Simulation summary

Calculations on the gas-phase abstraction Cu(hfac)(vtms) + OH → Cu(Si(CH2)(CH3)2(CHCH2))(hfac) + H2O (hfac: hexafluoroacetylacetonate, vtms: vinyltrimethylsilane, SiC5H12) with transition-state theory with Eckart tunneling on ωB97M-V//ωB97X-D3(BJ) (remark: not checked against measurements; overstated, as the saddle lies below the reactants) yield a common logarithm of the limiting high-pressure reaction probability per collision at 100 °C of -0.9, a common logarithm of the limiting high-pressure reaction probability per collision at 200 °C of -1.7, a common logarithm of the limiting high-pressure reaction probability per collision at 300 °C of -2.2 and a common logarithm of the limiting high-pressure reaction probability per collision at 400 °C of -2.5.
Calculations on the homogeneous gas-phase protolytic reaction between SiH2Cl2 and H2 producing SiH3Cl and HCl with transition-state theory with Eckart tunneling on ωB97M-V//ωB97X-D3(BJ) (remark: this method missed its lab check on rates) yield a common logarithm of the limiting high-pressure reaction probability per collision at 100 °C of -33.8, a common logarithm of the limiting high-pressure reaction probability per collision at 200 °C of -27.4, a common logarithm of the limiting high-pressure reaction probability per collision at 300 °C of -23.1 and a common logarithm of the limiting high-pressure reaction probability per collision at 400 °C of -20.1.
With transition-state theory with Eckart tunneling on ωB97M-V//ωB97X-D3(BJ), we obtain for the formation of Ni(C2H5)Cl2I from NiCl2 and CH3CH2I by gas-phase oxidative addition (remark: this method missed its lab check on rates; may be far slower at low pressure; backside and radical paths weren't searched) a common logarithm of the limiting high-pressure reaction probability per collision at 100 °C of -21.0, a common logarithm of the limiting high-pressure reaction probability per collision at 200 °C of -17.4, a common logarithm of the limiting high-pressure reaction probability per collision at 300 °C of -15.1 and a common logarithm of the limiting high-pressure reaction probability per collision at 400 °C of -13.4.
With transition-state theory with Eckart tunneling on ωB97M-V//ωB97X-D3(BJ), we obtain for the gas-phase silylation reaction SnCl4 + Si2Cl6 → Sn(SiCl3)Cl3 + SiCl4 (remark: not checked against measurements) a common logarithm of the limiting high-pressure reaction probability per collision at 100 °C of -42.7, a common logarithm of the limiting high-pressure reaction probability per collision at 200 °C of -34.9, a common logarithm of the limiting high-pressure reaction probability per collision at 300 °C of -29.8 and a common logarithm of the limiting high-pressure reaction probability per collision at 400 °C of -26.2.
Calculations on the gas-phase protolysis Ta(CH3O)2(CH3)Cl2 + CH3OH → Ta(CH3O)3Cl2 + CH4 with transition-state theory with Eckart tunneling on ωB97M-V//ωB97X-D3(BJ) (remark: this method missed its lab check on rates) yield a common logarithm of the limiting high-pressure reaction probability per collision at 100 °C of -6.4, a common logarithm of the limiting high-pressure reaction probability per collision at 200 °C of -6.3, a common logarithm of the limiting high-pressure reaction probability per collision at 300 °C of -6.2 and a common logarithm of the limiting high-pressure reaction probability per collision at 400 °C of -6.1.
Calculations on the gas-phase ligand exchange TiBr4 + In(CH3)3 → Ti(CH3)Br3 + In(CH3)2Br with transition-state theory with Eckart tunneling on ωB97M-V//ωB97X-D3(BJ) (remark: not checked against measurements; part of the path wasn't followed, so the barrier may be higher) yield a common logarithm of the limiting high-pressure reaction probability per collision at 100 °C of -7.1, a common logarithm of the limiting high-pressure reaction probability per collision at 200 °C of -6.9, a common logarithm of the limiting high-pressure reaction probability per collision at 300 °C of -6.7 and a common logarithm of the limiting high-pressure reaction probability per collision at 400 °C of -6.5.
With transition-state theory with Eckart tunneling on ωB97M-V//ωB97X-D3(BJ), we obtain for the gas-phase insertion NbF5 + GeH2 → Nb(GeH2F)F4 (remark: this method missed its lab check on rates; in ωB97M-V at 300 °C it's limited by collisions, so only an upper bound; overstated, as the saddle lies below the reactants; may be far slower at low pressure) a common logarithm of the limiting high-pressure reaction probability per collision at 100 °C of 0.0, a common logarithm of the limiting high-pressure reaction probability per collision at 200 °C of 0.0, a common logarithm of the limiting high-pressure reaction probability per collision at 300 °C of 0.0 and a common logarithm of the limiting high-pressure reaction probability per collision at 400 °C of -0.2.
With transition-state theory with Eckart tunneling on ωB97M-V//ωB97X-D3(BJ), we obtain for the gas-phase insertion GeCl4 + SiHCl → GeCl3SiHCl2 (remark: this method missed its lab check on rates; may be far slower at low pressure) a common logarithm of the limiting high-pressure reaction probability per collision at 100 °C of -5.7, a common logarithm of the limiting high-pressure reaction probability per collision at 200 °C of -5.5, a common logarithm of the limiting high-pressure reaction probability per collision at 300 °C of -5.4 and a common logarithm of the limiting high-pressure reaction probability per collision at 400 °C of -5.3.
Calculations on the gas-phase protolysis MoHCp(CO)3 + HI → MoHI(CO)3 + CpH with transition-state theory with Eckart tunneling on ωB97M-V//ωB97X-D3(BJ) (remark: this method missed its lab check on rates) yield a common logarithm of the limiting high-pressure reaction probability per collision at 100 °C of -23.3, a common logarithm of the limiting high-pressure reaction probability per collision at 200 °C of -19.2, a common logarithm of the limiting high-pressure reaction probability per collision at 300 °C of -16.6 and a common logarithm of the limiting high-pressure reaction probability per collision at 400 °C of -14.7.
Calculations on the gas-phase abstraction Al(CH3CH(CH3)O)(CH3)2 + O → Al(CH3CH(CH3)O)(CH2)(CH3) + OH with transition-state theory with Eckart tunneling on ωB97M-V//ωB97X-D3(BJ) (remark: in ωB97M-V at 300 °C it's limited by collisions, so only an upper bound; overstated, as the saddle lies below the reactants; the pair may be trapped as a complex) yield a common logarithm of the limiting high-pressure reaction probability per collision at 100 °C of 0.0, a common logarithm of the limiting high-pressure reaction probability per collision at 200 °C of 0.0, a common logarithm of the limiting high-pressure reaction probability per collision at 300 °C of 0.0 and a common logarithm of the limiting high-pressure reaction probability per collision at 400 °C of 0.0.
With transition-state theory with Eckart tunneling on ωB97M-V//ωB97X-D3(BJ), we obtain for the gas-phase oxidative addition Co(CH2CHCH2)(CO)2 + CH3CH2I → Co(CH2CHCH2)(C2H5)I(CO)2 (remark: this method missed its lab check on rates; may be far slower at low pressure; backside and radical paths weren't searched) a common logarithm of the limiting high-pressure reaction probability per collision at 100 °C of -23.2, a common logarithm of the limiting high-pressure reaction probability per collision at 200 °C of -19.6, a common logarithm of the limiting high-pressure reaction probability per collision at 300 °C of -17.2 and a common logarithm of the limiting high-pressure reaction probability per collision at 400 °C of -15.5.
With transition-state theory with Eckart tunneling on ωB97M-V//ωB97X-D3(BJ), we obtain for the reaction of Si(CH3)3(N(CH3)2) with HBr in the gas phase to give SiBr(CH3)2(N(CH3)2) and CH4 (remark: this method missed its lab check on rates) a common logarithm of the limiting high-pressure reaction probability per collision at 100 °C of -20.3, a common logarithm of the limiting high-pressure reaction probability per collision at 200 °C of -17.0, a common logarithm of the limiting high-pressure reaction probability per collision at 300 °C of -14.9 and a common logarithm of the limiting high-pressure reaction probability per collision at 400 °C of -13.4.
With transition-state theory with Eckart tunneling on ωB97M-V//ωB97X-D3(BJ), we obtain for the gas-phase protolysis Pt(CH3)3Cp + HI → Pt(CH3)2CpI + CH4 (remark: this method missed its lab check on rates) a common logarithm of the limiting high-pressure reaction probability per collision at 100 °C of -18.2, a common logarithm of the limiting high-pressure reaction probability per collision at 200 °C of -15.4, a common logarithm of the limiting high-pressure reaction probability per collision at 300 °C of -13.6 and a common logarithm of the limiting high-pressure reaction probability per collision at 400 °C of -12.2.
Calculations on the homogeneous gas-phase protolytic reaction between SiCl(CH3)2(OH) and H2O producing SiCl(CH3)(OH)2 and CH4 with transition-state theory with Eckart tunneling on ωB97M-V//ωB97X-D3(BJ) (remark: this method missed its lab check on rates) yield a common logarithm of the limiting high-pressure reaction probability per collision at 100 °C of -27.9, a common logarithm of the limiting high-pressure reaction probability per collision at 200 °C of -23.3, a common logarithm of the limiting high-pressure reaction probability per collision at 300 °C of -20.3 and a common logarithm of the limiting high-pressure reaction probability per collision at 400 °C of -18.1.
With transition-state theory with Eckart tunneling on ωB97M-V//ωB97X-D3(BJ), we obtain for the gas-phase insertion MoHCp(CO)3 + SiCl2 → Mo(SiHCl2)Cp(CO)3 (remark: this method missed its lab check on rates; may be far slower at low pressure) a common logarithm of the limiting high-pressure reaction probability per collision at 100 °C of -13.0, a common logarithm of the limiting high-pressure reaction probability per collision at 200 °C of -11.6, a common logarithm of the limiting high-pressure reaction probability per collision at 300 °C of -10.7 and a common logarithm of the limiting high-pressure reaction probability per collision at 400 °C of -10.0.
With transition-state theory with Eckart tunneling on ωB97M-V//ωB97X-D3(BJ), we obtain for the formation of Si(OCH2)(OCH3)3 and CH4 from Si(OCH3)4 and CH3 via gas-phase abstraction a common logarithm of the limiting high-pressure reaction probability per collision at 100 °C of -9.1, a common logarithm of the limiting high-pressure reaction probability per collision at 200 °C of -8.2, a common logarithm of the limiting high-pressure reaction probability per collision at 300 °C of -7.5 and a common logarithm of the limiting high-pressure reaction probability per collision at 400 °C of -6.9.